DFT results

Crystal & Space group & Method & Result \\
\hline
C$_{3}$H$_{8}$Cl$_{5}$N$_{2}$NaO$_{2}$Os & P-1, #2 & r²SCAN+rVV10 & rigidity modulus 7.0 GPa; Young's modulus E 18.4 GPa; Poisson's ratio (μ) 0.32; theoretical density 2.84 g cm⁻³; incompressibility K 16.2 GPa; universal anisotropic index 1.2 \\
SrCuPuSe$_{4}$ & P2$_{1}$/m, #11 & r²SCAN & total magnetic moment per atom 0.6 Bohr magnetons per atom \\
C$_{14}$H$_{10}$BrNO$_{2}$ & Cc, #9 & r²SCAN+rVV10 & n(N 2p) per atom summed over filled states 3.7; DOS-weighted average of E − E$_{VBM}$ over occupied N 2p states -5.30 eV; n(Br 4p) per atom summed over filled states 5.0; DOS-weighted average of E − E$_{VBM}$ over occupied Br 4p states -2.55 eV \\
Ru2SnSi & P4/mmm & r²SCAN & interband ε$_{2}$ at 0.5 eV 44; interband ε$_{2}$ at 0.75 eV 19; interband ε$_{2}$ at 1 eV 15; interband ε$_{2}$ at 1.25 eV 17; interband ε$_{2}$ at 1.5 eV 16; interband ε$_{2}$ at 2 eV 19 \\
NaAgCO$_{3}$ & C2/c, #15 & r²SCAN & ΔH$_{f}$ -1.4 eV/atom \\
Ba$_{3}$As$_{14}$ & P2$_{1}$/c, #14 & r²SCAN+rVV10 & n(Ba 5p) per atom summed over filled states 6.0; DOS-weighted average of E − E$_{VBM}$ over occupied Ba 5p states -13.22 eV; n(As 4s) per atom summed over filled states 1.7; DOS-weighted average of E − E$_{VBM}$ over occupied As 4s states -10.22 eV; n(As 4p) per atom summed over filled states 3.5; DOS-weighted average of E − E$_{VBM}$ over occupied As 4p states -2.73 eV \\
Er$_{5}$Ni$_{3}$Al$_{3}$Ge$_{4}$ & Pmmn, #59 & r²SCAN & bulk modulus 110 GPa \\
MgAu2Al2 & Pmmn & r²SCAN & L* 82; colour parameter a* -1; CIELAB b* (+ yellow, − blue) 5; metric chroma C*$_{ab}$ 5 \\
C10H10Cl2N6O & P-1 & r²SCAN+rVV10 & ΔH$_{f}$ -0.1 eV/atom \\
CrWO$_{4}$ & P2$_{1}$/c, #14 & r²SCAN+U & band gap pressure coefficient -3.3 meV/GPa; calculated dE_g/d ln V 0.78 eV; logarithmic derivative of the magnetic moment with respect to volume 0.25; incompressibility K 238 GPa \\
Y$_{5}$In$_{2}$Ge$_{2}$ & Cmce, #64 & r²SCAN & R at λ = 450 nm 41 %; R at λ = 550 nm 45 %; R at λ = 633 nm 48 %; R at λ = 650 nm 48 % \\
Sr2YMn2AlO7 & Ima2 & r²SCAN+U & electron effective mass m* 0.60 m₀ \\